{"compound": "Hf2Ge", "space_group": "I4/mcm", "system": "+4.5% uniaxial strain along [100]", "method": "DFT (PBEsol)", "cell volume per atom [Å3/atom]": 19.2}
{"compound": "NaZrPO5", "space_group": "C2/c", "method": "r2SCAN meta-GGA", "cell volume per atom [Å3/atom]": 12.8}
{"compound": "LiGaC", "space_group": "F-43m", "method": "TM", "cell volume per atom [Å3/atom]": 10.0}
{"compound": "PtSi2", "space_group": "Fm-3m", "method": "DFT (PBEsol)", "cell volume per atom [Å3/atom]": 16.0}